Simulation summary

formula, system, method, total net spin on silver atoms [electrons], total net spin on lithium atoms [electrons], total net spin on oxygen atoms [electrons], total net spin on zinc atoms [electrons]
wurtzite ZnO, "(Li_Zn–Ag_Zn) defect complex, Q = -1, S = 1/2, point group ~Cs", DD-PBE0 on HSE06 geometries, 0.43, 0.00, 0.55, 0.01